Computed values

According to RPBE//rev-vdW-DF2, CH₂CN* on the Ni-terminated δ-Ni₂Si(100) surface (axes b < a < c) (remark: the same calculation in rev-vdW-DF2 missed its lab check) has a formation energy E_f with respect to gaseous CH₄, NH₃ and H₂ of 3.36 eV.
According to optB88-vdW//rev-vdW-DF2, CH3C(C)CHC adsorbed on Ru(0001) (remark: the same calculation in rev-vdW-DF2 missed its lab check) has a ΔEf [CH₄(g)/H₂(g) reference] of 3.92 eV.
At the RPBE//rev-vdW-DF2 level, Ti(N(CH3)2) adsorbed on Si/Ti-terminated C54-TiSi2(131) (axes a < b < c) (remark: the same calculation in rev-vdW-DF2 missed its lab check) shows a formation energy ΔEf with respect to solid titanium and gaseous CH₄, NH₃ and H₂ of 1.43 eV.
According to RPBE//rev-vdW-DF2, W(CO)3 adsorbed on Si-terminated tetragonal WSi2(112) (remark: the same calculation in rev-vdW-DF2 missed its lab check) has a formation energy ΔEf with respect to solid tungsten and gaseous CH₄, H₂O and H₂ of 4.89 eV.
According to HISS, O vacancy in the vicinity of the a-In₃GaZn₂O₈/a-Al₂O₃ interface (2.1 Å into the amorphous Al2O3 from interface 2, at a site bonded to 2 Al, Fermi level at the VBM of amorphous In3GaZn2O8, against O2 molecules) (remark: one site in one model; not converged with the cell's size; a lower structure may be missing; not checked against measurements) has a formation energy (q = +2) of -1.58 eV.
According to r2SCAN+rVV10//rev-vdW-DF2, CHC adsorbed on Mo(110) precovered with 10.7 O per nm² (1.12 nm² cell) (remark: the same calculation in rev-vdW-DF2 missed its lab check on clean surfaces; the layer has a lower arrangement that the search missed) has a ΔEf [CH₄(g)/H₂(g) reference] of 2.34 eV and an adsorption energy penalty vs. the clean surface (positive = weaker binding) of 1.16 eV.
At the rev-vdW-DF2 level, atomic P adsorbed on Al-terminated γ-TiAl(110) (remark: this method missed its lab check) shows a ΔEf [PH₃(g)/H₂(g) reference] of -1.51 eV.
According to HSE, O_i in a-Ga-Zn-O (Ga:Zn = 2:1) (at a site where it rests at charge 0 as a peroxide ion, with O bonded to Ga at 1.86 Å, Ga at 1.92 Å, and O bonded to Ga at 2.04 Å, Zn at 2.11 Å, Fermi level at the conduction band minimum, against ½O2) (remark: a learned potential made the glass; not checked against measurements, and a related check on crystals missed; a single hole may be bound too weakly; one site in one model; a lower form of another sort isn't counted) has a defect formation energy, q = -1 of -0.32 eV.
According to r²SCAN, a C vacancy near the interface of SiO2 on 4H-SiC(1-100) (5.6 Å into the 4H-SiC from interface 1, at a site bonded to 4 Si, Fermi level at the VBM of 4H-SiC, against graphite) (remark: one site in one model; not checked against measurements) has a formation energy (q = +2) of 2.29 eV, a formation energy (q = +1) of 3.38 eV, a formation energy (q = 0) of 4.78 eV and a formation energy (q = -1) of 6.98 eV.
According to RPBE//rev-vdW-DF2, Ir(cyclo[C(CH₂)CHCHCHCH])(ads) on iridium (211) (remark: the same calculation in rev-vdW-DF2 missed its lab check) has a formation energy w.r.t. Ir(s) + CH₄(g) + H₂(g) of 5.99 eV.
According to r²SCAN, interstitial H in the HfO₂/Si(001) interface region (2.2 Å into the amorphous HfO2 from interface 1, the upper (001) face of Si against HfO2, bonded to 1 O at charge +1, bonded to 1 Hf + 1 Si at charge -1, Fermi level at the VBM of Si, against H2 molecules) (remark: one site in one model; not checked against measurements) has a formation energy (q = +1) of -0.67 eV.
At the rev-vdW-DF2 level, CNH₂* on Hf/N-terminated HfN(100) (remark: this method missed its lab check; the program warned about an electronic state) shows a formation energy E_f with respect to gaseous CH₄, NH₃ and H₂ of 2.34 eV.
According to rev-vdW-DF2, CH3N(CH)NH2 adsorbed on W(110) (remark: this method missed its lab check) has a formation energy E_f with respect to gaseous CH₄, NH₃ and H₂ of 1.39 eV.
According to rev-vdW-DF2, Co(CH3NC(CH2)NCH3)(Me-amd) adsorbed on Si-terminated CoSi2(111) (Me-amd: N,N'-dimethylacetamidinate) (remark: this method missed its lab check) has a formation energy ΔEf with respect to solid cobalt and gaseous CH₄, NH₃ and H₂ of 6.61 eV.
According to r²SCAN, interstitial O in amorphous In-Ga-Zn oxide (In:Ga:Zn = 2:1:2) (at a site where it rests at charge 0 as a peroxide ion, with O bonded to Ga at 1.93 Å, In at 2.32 Å, In at 2.50 Å, and O bonded to Ga at 1.99 Å, Zn at 2.05 Å, Fermi level at the conduction band minimum, against ½O2) (remark: a learned potential made the glass; not checked against measurements, and a related check on crystals missed; one site in one model; includes a lasting rearrangement of the glass) has a defect formation energy, q = -2 of -0.30 eV.
At the rev-vdW-DF2 level, Rh(211) slab with adsorbed atomic P (remark: this method missed its lab check) shows a ΔEf [PH₃(g)/H₂(g) reference] of -2.93 eV.
At the DD-PBE0 level, interstitial O₂ in low-density a-InGaZnO₄ (5.53 g/cm³) (at a site beside a void where it rests at charge 0 as a triplet O2 molecule, with O bonded to no metal, and O bonded to no metal, Fermi level at the conduction band minimum, against O2 gas) (remark: a learned potential made the glass; not checked against measurements, and a related check on crystals missed; without dispersion; one site in one model; includes a lasting rearrangement of the glass) shows a defect formation energy, q = 0 of 0.49 eV and a defect formation energy, q = -2 of -1.86 eV.
According to rev-vdW-DF2, Si(CH3)(N(C(CH3)(NCH(CH3)2))(CH(CH3)2)) adsorbed on Co(0001) (remark: this method missed its lab check) has an energy of formation from CH₄(g), SiH₄(g), NH₃(g) and H₂(g) of 4.64 eV.
According to HISS, a missing N atom near the SiO₂-on-Si₃N₄ interface (0.3 Å into the amorphous Si3N4 from interface 2, at a site bonded to 3 Si, Fermi level at the VBM of amorphous Si3N4, against N2 molecules) (remark: one site in one model; not checked against measurements) has a formation energy (q = +1) of 0.56 eV, a formation energy (q = 0) of 4.44 eV and a formation energy (q = -1) of 6.97 eV.
According to RPBE//rev-vdW-DF2, CH₃C(C)CH on Al-terminated Al₃Ti(110) (remark: the same calculation in rev-vdW-DF2 missed its lab check) has a ΔEf [CH₄(g)/H₂(g) reference] of 5.25 eV.
At the r2SCAN+rVV10//rev-vdW-DF2 level, CCN adsorbate on the silicon-terminated (112) face of tetragonal-phase MoSi₂ (remark: the same calculation in rev-vdW-DF2 missed its lab check) shows a formation energy E_f with respect to gaseous CH₄, NH₃ and H₂ of 3.96 eV.
According to r²SCAN, a neutral Ta vacancy in Ta4N3 (I4/mmm) (an ordered alloy) (remark: not checked against measurements) has an E_form vs. elemental bulk Ta of 0.65 eV.
According to HSE06 (relaxed in HSE06), an O vacancy occupied by two H in amorphous In-Ga-Zn oxide with In:Ga:Zn = 5:1:6 (mean over sites, Fermi level at the conduction band minimum, against ½O2 and ½H2) (remark: a learned potential made the glass; not checked against measurements) has a defect formation energy, q = +2 of 1.81 eV.
At the r2SCAN+rVV10//rev-vdW-DF2 level, surface-bound Al(CH₃CH(CH₂)CH₃)Cl on the aluminum/cobalt-terminated (110) facet of CoAl (remark: the same calculation in rev-vdW-DF2 missed its lab check; the slab's lower magnetic state isn't used) shows a formation energy ΔEf with respect to solid aluminum and gaseous CH₄, HCl and H₂ of -0.38 eV.